formula & symmetry & system & theory & remark & defect formation energy [eV] \\
\hline
C$_{2}$HfSi & P6$_{3}$mc & neutral silicon-on-carbon antisite defect (next to 3 Hf and 1 Si), 32-atom supercell, referenced to the pure elements & DFT (LDA) & doubtful: it includes the strain energy of another functional's geometry & 4.1 \\
In2AlPAs2 & Cm & neutral Al-on-P antisite, 36-atom cell, from the pure elements & vdW-DF-cx & doubtful: it includes the strain energy of another functional's geometry & 2.7 \\
A15 triniobium germanide & - & neutral hydrogen interstitial defect, 32-site supercell, μ_Ge at the Ge-rich limit & WC & doubtful: it includes the strain energy of another functional's geometry & -0.6 \\
Li (elemental lithium) & Im-3m & neutral native lithium interstitial, 54-atom supercell, referenced to the pure elements & TPSS & doubtful: it includes the strain energy of another functional's geometry & 0.0 \\
AlIn$_{2}$O$_{6}$Sc & R3 & neutral indium-on-aluminum antisite defect, 40-atom supercell, referenced to the pure elements & SevenNet-l3i5+D3(BJ) (machine-learned potential) & - & 4.0 \\
NaCl-type tin monoarsenide & - & neutral tin vacancy, 32-site supercell, μ_As at the As-rich limit & PET-OMat-S (machine-learned potential) & - & 1.1 \\
Ag$_{9}$InSbSn & P4mm & neutral silver vacancy (next to 8 Ag, 2 In and 2 Sn), 24-atom supercell, referenced to the pure elements & MACE-MPA-0 (machine-learned potential) & - & 0.4 \\
CWZr & P3m1 & neutral hydrogen interstitial defect, 27-atom supercell, referenced to the pure elements & PET-OMat-S (machine-learned potential) & - & -0.7 \\
TaW5Mo2 & Pm & neutral W vacancy (next to 2 Mo, 2 Ta and 4 W), 32-atom cell, from the pure elements & DFT (PBEsol) & - & 4.0 \\
InLi$_{4}$Na$_{2}$Sb & R-3m & neutral sodium vacancy, 32-atom supercell, referenced to the pure elements & PBE+D3 & doubtful: it includes the strain energy of another functional's geometry & 0.5 \\
Al$_{2}$GaN$_{4}$Sc & Pm & neutral nitrogen vacancy (next to 1 Al, 2 Ga and 1 Sc), 32-atom supercell, referenced to the pure elements & DFT (LDA) & doubtful: it includes the strain energy of another functional's geometry & 4.1 \\
BiGeSb$_{3}$Te$_{7}$ & P3m1 & neutral antimony vacancy (site 2 of 3), 36-atom supercell, referenced to the pure elements & PET-OMat-S (machine-learned potential) & doubtful: it includes the strain energy of another functional's geometry & 0.9 \\